(100) tetragonal RuZn₃ surface (I4/mmm), thickness t = 7.4 Å by DFT (r2SCAN) → average nearest-neighbour interatomic distance 2.538 Å, slab thickness between the outermost nuclei 6.000 Å, shortest interatomic distance 2.493 Å